Computed values

According to r²SCAN on r²SCAN+rVV10 geometries, a Ti atom (in C6H18N3O3Ti; bonded to 3 N, and to O of the surface) of the adsorbed product of the step O-Ti(NMe2)3* + O3 → O-Ti(NMe2)2(NMeCH2-OOOH)* (earlier: Ti(NMe2)4 binds at O-H and loses NMe2 as HNMe2) on hydroxylated anatase TiO2(001) at a terminal OH coverage of 4.7 nm⁻² (coverage 0.78 per nm²) (remark: the real surface's full reconstruction is left out; the product may have lower forms) has a Bader charge of Ti (ground state) of 2.07 e, a Bader charge of Ti (with the core hole, counting its charge) of 1.81 e and an adsorbate's gain of Bader electrons with the core hole (which overstates the charge transfer) of 0.26.
At the r²SCAN molecular dynamics level, one impact of a neutral 25 eV Kr atom on (2×1)-reconstructed silicon (100) surface with one hydrogen atom bonded to each dimer atom (incident along the normal, on a line that passes 1.92 Å from Si 1.2 Å below the top and 0.14 Å from Si 2.5 Å below the top, slab at 0 K) (remark: the slab is thin for this impact; one trajectory, not a mean) shows a kinetic energy of the atoms that stay (at the run's end, after 567 fs) of 3.25 eV, a gain in potential energy (at the run's end, after 567 fs) of 14.37 eV and an energy carried off by the damping that stands for the surrounding solid (at the run's end, after 567 fs) of 7.34 eV.
At the r²SCAN with half a core hole level, an O atom (neighbours Zn at 1.86 Å (which has 3 O), Ga at 1.90 Å (4 O), Ga at 1.90 Å (4 O); 3.92 Å from the defect) at an O vacancy (charge +2; the missing O was bonded to 2 Ga and 1 Zn; nearest metals Ga at 2.0 Å, Ga at 2.3 Å, Zn at 2.5 Å, Ga at 3.1 Å and Ga at 3.4 Å) in amorphous gallium zinc oxide with an atomic Ga:Zn ratio of 2:1 (1 eV broadening, energy scale calibrated to ZnO's measured peak) (remark: not checked against measurements; a learned potential made the glass; includes a lasting rearrangement of the glass) shows a peak cross-section of the O K-edge absorption (the only peak) of 1.19 Mb.
According to detailed balance with unit sticking on RPBE//rev-vdW-DF2, Ni(dmap)2 adsorbed on Ni/Si-terminated NiSi(010) (axes b < a < c) (dmap: 1-dimethylamino-2-propoxide) (remark: the same calculation in rev-vdW-DF2 missed its lab check on binding energies; some starts fell apart, so it may be short-lived; may include a sideways shift of the top layer, which this method favours) has a log10 of the desorption rate constant in s⁻¹ (200 °C) of 1.4, a log10 of the desorption rate constant in s⁻¹ (300 °C) of 4.2 and a log10 of the desorption rate constant in s⁻¹ (400 °C) of 6.1.
At the harmonic transition-state theory on RPBE//rev-vdW-DF2 level, the step CH3CH(CH3)OH* → CH3CH(CH3)O* + H* on DMPD-precovered Ru(0001) (1.3 DMPD/nm²) (1.59 nm² cell, dmpd: 2,4-dimethylpentadienyl) (remark: may be too fast, as any rise to the separated fragments isn't counted; the reactant is unbound in this method, so this means little) shows a log10 of the forward rate constant in s⁻¹ (200 °C) of 7.2, a log10 of the forward rate constant in s⁻¹ (300 °C) of 8.1 and a log10 of the forward rate constant in s⁻¹ (400 °C) of 8.9.
At the RPBE on rescaled r²SCAN geometries level, a free-standing (11-20) nanofilm (thickness 2.94 nm) of hexagonal tantalum nitride [P-6m2, #187] (20 atomic layers, 300 K, current along [0001]) (remark: not checked against measurements) shows a ballistic conductance per width (Fermi level shifted by -0.2 eV) of 6.98 G₀/nm, a ballistic conductance per width (Fermi level shifted by -0.1 eV) of 6.70 G₀/nm, a ballistic conductance per width (Fermi level shifted by +0.1 eV) of 5.69 G₀/nm and a ballistic conductance per width (Fermi level shifted by +0.2 eV) of 6.41 G₀/nm.
According to HSE06, the Ga_{Al}–Li_{Al} pair in aluminum nitride (charge -1, spin 1/2, about Cs symmetry, nucleus: N with 4 Al at 1.89 to 1.91 Å, 2.88 Å from the atom with the most spin, mean of 2 alike) has an isotropic ¹⁴N hyperfine coupling a of 3.88 MHz, an axial ¹⁴N hyperfine coupling b (A∥ = a + 2b) of 2.44 MHz, a quadrupole coupling eQVzz/h of ¹⁴N of 0.18 MHz, a field-gradient asymmetry η of 0.62, a net spin on the atom (in its Voronoi cell) of 0.042 electrons and a net s spin on the atom (in its PAW sphere) of 0.002 electrons.
At the HSE06 level, Cd_{Al} in corundum (alumina) (charge 0, spin 1/2, about C1 symmetry, nucleus: O with 3 Al at 1.83 to 1.97 Å and 1 Cd at 2.03 Å, 4.11 Å from the atom with the most spin) shows a principal ¹⁷O hyperfine value (smallest in size) of 9.37 MHz, a principal ¹⁷O hyperfine value (middle in size) of 9.49 MHz, a principal ¹⁷O hyperfine value (largest in size) of -106 MHz and a core-polarization part of the isotropic ¹⁷O hyperfine coupling of 32.2 MHz.